First-principles data

Formula & Space group & Theory & Result \\
\hline
monoclinic TaAc$_2$NaO$_6$ & P2$_1$/c & DFT (r2SCAN) & NN Ta–O separation 1.99 Å; NN Na–O separation 2.33 Å; NN Ac–O separation 2.48 Å \\
Hf2MnAl & P4/mmm & DFT (r2SCAN) & (ρλ)_max (worst transport axis) 36.5 ×10⁻¹⁶ Ω m² \\